Calculated properties

DFT (r2SCAN) run on Hf3Si3C4Ge2 in P3m1 finished: calculated band gap = 0.00 eV
DFT (PBEsol) run on Cr3VSi4 in R3, #146, (0001) plane strained biaxially by +1.6% finished: calculated band gap = 0.00 eV
PBE0 run on K2CuSb in Cmcm, +2% biaxial strain in the (001) plane finished: calculated band gap = 2.37 eV
GW (G0W0@PBE) run on PbS in Fm-3m, #225, at the lattice parameters of PbSe finished: calculated band gap = 1.10 eV; vs observed: unstrained PbS (cubic, Fm-3m): band gap = 0.41 eV (298 K)
DFT (PBEsol) run on In5Sb4As in R3m, #160, -1.5% [0001] uniaxial strain finished: calculated band gap = 0.00 eV
DFT (PBE) run on MgSn2ZnO4 in P3m1 finished: calculated band gap = 0.00 eV
HSE06@PBE run on Hf2PbBaO6 in P4/mmm, #123 finished: calculated band gap = 4.89 eV
HSE06@PBE run on NbTaLi2O6 in C2, #5, +0.5% [001] uniaxial strain finished: calculated band gap = 5.77 eV
DFT (r2SCAN) run on Ga2Al3Sb2As3 in R3m (remark: doubtful: so small a gap may close between the k-points) finished: calculated band gap = 0.07 eV
HSE06@PBE run on In2SeS in Pmn21, #31, (001) plane strained biaxially by +0.8% finished: calculated band gap = 1.94 eV
DFT (PBE) run on Ti2ZrSnO8 in Pmm2, #25 finished: calculated band gap = 2.39 eV
DFT (r2SCAN) run on MnCu3Sb2 in P4mm, #99 finished: calculated band gap = 0.00 eV
DFT (r2SCAN) run on GaAl2K in F-43m, #216, at the lattice parameters of KIn2Ga finished: calculated band gap = 0.00 eV
DFT (LDA) run on Ba2TiPbO6 in P4/mmm finished: calculated band gap = 0.00 eV
hybrid DFT (HSE06) run on Al2PSb in R3m, #160, (0001) plane strained biaxially by +1.6% finished: calculated band gap = 1.03 eV
TPSS run on AlPt3Na in P6/mmm, #191, +2% [0001] uniaxial strain finished: calculated band gap = 0.00 eV